Simulation summary

Formula  Symmetry  System  Theory  Result
Mo4GaGeC2  P-6m2  Zn_Ge defect, 1 in 4  MACE-MPA-0 (machine-learned potential)  substitution energy 0.0 eV
La2RhSi3  P6/mmm  neutral Rh vacancy, 24-atom cell  r²SCAN-L  density of states within about 0.4 eV of the Fermi level 0.479 states/eV per atom
Hf2Sn2S5Se3  Pm  neutral Se vacancy (site 1 of 3), 24-atom cell  r²SCAN0  computed widest gap near the Fermi level 2.024 eV; computed gap between filled and empty levels 2.024 eV
Ca3Zn4  C2/m  -  SG4  density of states within about 0.4 eV of the Fermi level 0.684 states/eV per atom
La2NiZnO6  C2/m  neutral H interstitial, 40-atom cell  PBEsol+DMFT  largest lasting moment of a d shell in the paramagnet 0.867 μB; largest instantaneous moment of a d shell 1.327 μB
BaMo3Te3  -  (0001) slab, about 11 Å thick, with Ca for the outermost Ba  HISS  work function 3.5 eV
BaRhPt2Ga4  R-3m  (10-10) surface, 4.9 Å film  r²SCAN+SOC  density of states within about 0.2 eV of the Fermi level 0.453 states/eV per atom
Pd2Sn  P-62m  -  PET-OMAD-S (machine-learned potential)  bulk modulus 148 GPa